Ru(0001) fully covered with fcc-site H, surface Ru atom (bonded to 3 H and 9 Ru, and to Hf of the adsorbate; level with the adsorbate-free surface's top heavy atom) beside reacted Hf(OEt)4 (turned into C8H21HfO4 (with H from the slab, on Ru)), coverage 0.63 × 10¹⁴ cm⁻²
functional: PBEsol ΔSCF on r2SCAN+rVV10 geometries
remark: its lab check passed, but had no case like this; other products may be lower
core-level Ru 3d5/2 binding energy (from the Fermi level, calibrated to one measured line): 279.75 eV
core-level Ru 3d5/2 binding-energy shift (relative to the substrate's own line): -0.25 eV